DFT results

Crystal; Space group; System; Method; Remark; Result
triclinic Al7Ni3CoRh3; No. 1; neutral V_Ni (next to 8 Al, 2 Co and 4 Rh), periodic cell with 28 atoms; r2SCAN; -; "mean radial displacement of the defect's first coordination shell (positive outward) -0.022 Å; largest atomic shift in the host crystal 0.102 Å"
tetragonal BiSr2F2; No. 139; (101) slab, d_slab = 7.8 Å; HSE06; -; density of states within about 0.2 eV of the Fermi energy 0.233 states/eV per atom
Ti3Co5B2; P4/mbm; neutral B vacancy, 40-atom cell; HISS; -; density of states within about 0.4 eV of the Fermi energy 0.259 states/eV per atom
tetragonal SnHgCu2S4; No. 121; -; BEEF-vdW; doubtful: it includes the strain energy of another functional's geometry; enthalpy of formation -0.3 eV atom⁻¹
triclinic CrSr2BaF8; No. 2; (110) slab, d_slab = 10.6 Å; HSE06; -; largest single-site spin moment (m_max) 3.293 μB
delafossite LaCuO2; R-3m; Rh substituting for Cu, 1 in 8; HSE06; -; "calculated gap between the highest occupied and lowest unoccupied levels 2.271 eV; total spin moment per cell 2 μB; largest single-site spin moment (m_max) 1.647 μB"
orthorhombic Au5Ta; No. 38; -; SG4; -; density of states within about 0.4 eV of the Fermi energy 0.507 states/eV per atom
Hf3NiSi3; C2/m; Co substituting for Ni, 1 in 6; r2SCAN+rVV10; -; density of states within about 0.4 eV of the Fermi energy 0.430 states/eV per atom
triclinic Tl4HgS2; No. 2; -; r2SCAN+SOC; -; hole effective mass (harmonic mean over directions) 0.378 m_e
BaP3; C2/m; -; rVV10; doubtful: it includes the strain energy of another functional's geometry; enthalpy of formation -0.7 eV atom⁻¹
tetragonal ZnAu2Pt; No. 119; -; WC; -; density of states within about 0.4 eV of the Fermi energy 0.265 states/eV per atom
LaAsP; P21/c; (110) surface, 10.1 Å film; PET-OMAD-S (machine-learned potential); -; γ_surf 0.9 J/m2
rhombohedral Sn2ZnCa4; No. 166; neutral V_Ca (5-fold site), periodic cell with 28 atoms; HISS; -; calculated gap between the highest occupied and lowest unoccupied levels 0.000 eV
hexagonal ordered K2Mg0.5Cd0.5Sn; No. 187; (11-20) slab, d_slab = 13.0 Å; PBEsol; -; γ_surf 0.4 J/m2
chalcopyrite CuInS2; I-42d; Pd substituting for In, 1 in 8; N12; doubtful: it includes the strain energy of another functional's geometry; substitutional energy 1.8 eV
trigonal Al2GaN2As; No. 156; Cd_Al (site 3 of 4), site fraction 1/16; LDA; doubtful: it includes the strain energy of another functional's geometry; substitutional energy 2.2 eV